Calculated properties

We ran r2SCAN with HSE06 band edges on substitutional magnesium on the aluminum site in CuZn$_{2}$AlS$_{4}$ in #121 (remark: further charges may be stable) and found that its transition level ε(0/-) measured from the VBM is 0.52 eV and its transition level ε(0/-) measured down from the CBM is 2.56 eV.